Compound	Symmetry	Case	Method	Result
Au<sub>2</sub>Cu<sub>8</sub>Ge	-	thin film exposing the (100) face, thickness ≈ 13 Å, indices referred to the ordered cell	r²SCAN	mean density of states in a window of roughly ±0.2 eV centred on E<sub>F</sub> 0.335 states/eV per atom
InGa<sub>2</sub>N<sub>2</sub>As	P3m1, No. 156	neutral In antisite on the As site, 24-atom simulation cell, with respect to the elemental phases	PBEsol	defect formation energy 1.3 eV